Computed values

Within optB88-vdW//rev-vdW-DF2, SiF4(ads) → SiF3(ads) + F(ads) on tetragonal MoSi2(112) (Si termination, F precoverage 14.5 nm⁻²) (1.24 nm² surface supercell) (remark: not checked against measurements; the surface itself rearranges; the layer rearranges into a lower form than its reference; the layer rearranges into a higher form than its reference, and a lower one may exist; an adsorbed state may be short-lived; the layer has a lower arrangement that the search missed; may include a further rebuilding of the surface) is found to have an energy of reaction with all species adsorbed separately of 1.02 eV.
The reaction CH3(g) + H* → CH4(g) (abstraction by a radical) at a surface Ga atom on hydrogen-terminated GaN(0001) surface (75% H coverage of the top-layer atoms, lateral cell area 1.05 nm²) was studied in r2SCAN+rVV10 (remark: not checked against measurements), where its binding energy before reaction (negative if bound) equals -0.90 eV, its reaction energy ΔE, separated reactants → separated products equals -1.11 eV, its reaction energy to the adsorbed product state, referenced to the separated reactants, before desorption equals -1.47 eV and its energy cost of desorbing the gaseous product from the surface equals 0.36 eV.
A Mo-on-Ga substitution in cubic gallium(III) antimonide was studied in r2SCAN+rVV10 (remark: this charge state isn't settled), where its Bader charge on Mo for defect charge state q = -1 equals 0.39 e.
An In atom (bonded to 6 O at 2.06 to 2.38 Å) in non-crystalline InGaZnO4 formed by cooling at 270 kelvin per picosecond (melt-quench model no. 1, without defects) was studied in r2SCAN with semicore states (remark: such values missed their lab check, which had only other elements; a learned potential made the glass), where its ¹¹⁵In NMR quadrupolar coupling parameter C_Q equals -197 MHz.
Within transition-state theory on r2SCAN-D4//PBE0-D3(BJ), the gas-phase reaction GeI4 + H2O → GeI3(OH) + HI (remark: not checked against measurements; the barrier from the reactants' complex may be much higher) is found to have a log10 of the pseudo-first-order rate constant in s⁻¹ at 100 Pa of co-reactant and 200 °C of -7.2, a log10 of the pseudo-first-order rate constant in s⁻¹ at 100 Pa of co-reactant and 300 °C of -5.4 and a log10 of the pseudo-first-order rate constant in s⁻¹ at 100 Pa of co-reactant and 400 °C of -4.2.
Be_i in amorphous Si3N4 (in charge state +2, EF = (E_VBM + E_CBM)/2, averaged over the most favourable site per cell) was studied in r2SCAN+rVV10 on r2SCAN geometries (remark: not checked against measurements; a learned potential made the glass; the guest binds to a flaw of the glass in some cells), where its E_sol vs. bulk Be equals -0.27 eV and its solution energy relative to a free Be atom equals -4.16 eV.
Within optB88-vdW//rev-vdW-DF2, the process Ti(NH)Br(a) → Ti(HBr)N(a) at the N/Ti-terminated TiN(100) surface (remark: the same calculation in rev-vdW-DF2 missed its lab check) is found to have an ETS − EIS, with the adsorbed reactant as initial state of 3.09 eV.
Within PBEsol (partly with r2SCAN force constants) + T-matrix and Boltzmann transport, a Cr-on-Si substitution in 3C-carborundum (q = +2, without phonon-carrier scattering) (remark: the same calculation in r2SCAN missed its lab check on dopants that give free carriers; the defect's scattering is probably a little low; may not be converged in the phonon mesh; from a small supercell, whose images affect the defect strongly) is found to have a phononic thermal conductivity at 300 K with 1 × 10¹⁷ defects per cubic centimeter of 482 W m-1 K-1, a lattice thermal conductivity κL (300 K, 1e18 defects/cm³) of 475 W m-1 K-1, a phononic thermal conductivity at 300 K with 1 × 10¹⁹ defects per cubic centimetre of 422 W m-1 K-1, a phonon thermal conductivity at 300 K and a defect density of 1 × 10²⁰ cm⁻³ of 257 W m-1 K-1 and a phonon thermal conductivity at 300 K and a defect density of 1 × 10²¹ cm⁻³ of 112 W m-1 K-1.